When the initial uptake of tricarbonyl(trimethylenemethane)ruthenium after the inhibitor trimethoxy(propyl)silane (100 Pa; a layer with a one-molecule gap in each cell wherever it stays) on pair of bare W(110) and, as its reference, amorphous SiO2 with 4.1 OH/nm² (precursor pressure of 10 Pa) is calculated with transition-state theory on optB88-vdW//r²SCAN+rVV10 (no better than guessing on published processes) (remark: r2SCAN+rVV10 missed its lab check on sticking probabilities; first steps on ideal surfaces, not a film's selectivity; one patch of a glass that a learned potential made; the reference surface relaxed to a lower form; the slab has a lower form; this approach missed its lab check on selectivity), the log10[uptake rate on W(110) / uptake rate on SiO2] at 150 °C is 4.6.